r2SCAN meta-GGA gives cubic TaCu63 (Fm-3m) a bulk modulus B of 164 GPa.
r²SCAN+rVV10 gives tetragonal Dy2PbTe (I4_1/amd) a volume of 29.7 Å3/atom.
r2SCAN meta-GGA predicts that hexagonal CaIn2As2 (P6_3/mmc) has a formation energy from the elements of -0.78 eV/atom.
the study of doping limits (r²SCAN, against HSE06's band edges) predicts that orthorhombic CdZn4O5 (Cmc2_1) has a lowest Fermi level attainable by p-type doping, referenced to the VBM of 0.19 eV and a depth of the n-type pinning level below the bottom of the conduction band of -1.50 eV.
a learned potential, on slabs that it relaxed and DFT didn't gives tetragonal hafnium silicate (HfSiO4) (I4_1/amd) (face: (2 1 3)) an area-weighted surface energy of the Wulff shape (MLIP-relaxed slabs, no DFT relaxation) of 1.59 J/m^2, a relative area of the predominant {hkl} family on the equilibrium crystal shape (ECS), from MLIP-optimized slabs without DFT reoptimization of 49 %, an equilibrium morphology flatness from MLFF-optimised slabs without DFT re-optimisation of 1, an elongation of the equilibrium crystal shape from slabs relaxed with a machine-learned potential rather than DFT of 1.57, a sphericity of the equilibrium crystal shape from slabs relaxed with a machine-learning potential rather than DFT of 0.88 and a proportion of the equilibrium habit covered by {213} faces, based on MLP-relaxed slabs without DFT re-relaxation of 0.00 %.
r2SCAN meta-GGA gives the H interstitial in orthorhombic zirconium digermanide (ZrGe2) (Cmcm) a volume change on inserting one H atom of 4.7 Å^3 and a change in total magnetization of the cell upon insertion of one H atom of 0.00 μB.
r²SCAN+rVV10 gives the (11-26) facet of rhombohedral silicon monotelluride (SiTe) (R3m) a surface energy per unit area of 0.43 J/m^2.
DFT-LDA predicts that the (130) facet of tetragonal Zn5TeSe4 (I-4) has a surface energy per unit area of 0.64 J/m^2.
HSE06 hybrid DFT predicts that rhombohedral Ag3BiTe4 (R3m) has a calculated electronic band gap of 0.00 eV.
G₀W₀@r²SCAN, with the vacuum from r²SCAN predicts that the (10-1) facet of α-neodymium metaborate (remark: 4f levels left out) has a G0W0 electron affinity of -0.08 eV and a G0W0 ionization potential of the most stable surface of 8.74 eV.
r²SCAN+rVV10 gives monoclinic Gd3BiO3 (C2/m) a maximum on-site magnetic moment of 6.86 μB, a magnetisation μ_0M of 0.00 T and an energy by which FM order is favored over the best competing order of -9 meV per magnetic atom.
r2SCAN meta-GGA predicts that the (331) surface of half-Heusler NbCoSb (F-43m) has a surface energy per unit area of 1.22 J/m^2.